Simulation summary

Task: estimate the rev-vdW-DF2 result for Tl3Hf2Br9 [P63/m, hexagonal].
Answer: energy of formation -1.1 eV per atom

Task: estimate the DFT (PBE) result for U3Sb4Te2 [Immm, orthorhombic].
Answer: energy of formation -0.3 eV per atom